{"compound": "GaInTl2Te4", "space_group": "I-42m", "method": "derived from perturbation theory for the dielectric response (r2SCAN)", "maximum principal refractive index n_max": 3.49, "average Born effective charge of Tl [e]": 2.50}